hafnium(IV) carbide (space group Fm-3m), nickel diffusion via vacancies, on Hf's site, paired with a vacancy of Hf
functional: r²SCAN
Bader charge of Ni (at the transition state): 0.34 e
magnetic moment of Ni (at the transition state): 0 μB
relaxation volume (at the transition state): 1.4 Å³
shortest Ni-C distance (at the transition state): 1.86 Å

vanadium(III) nitride (space group P-6m2), nickel diffusion via vacancies, on N's site, paired with a vacancy of N
functional: r²SCAN
Bader charge of Ni (at the transition state): -0.76 e
magnetic moment of Ni (at the transition state): 0 μB
relaxation volume (at the transition state): 11.7 Å³
shortest Ni-V distance (at the transition state): 2.13 Å
shortest Ni-N distance (at the transition state): 2.66 Å

elemental tantalum (space group P42/mnm), interstitial nickel diffusion
functional: r²SCAN
Bader charge of Ni (at the transition state): -1.33 e
magnetic moment of Ni (at the transition state): 0 μB
relaxation volume (at the transition state): 15.2 Å³
shortest Ni-Ta distance (at the transition state): 2.21 Å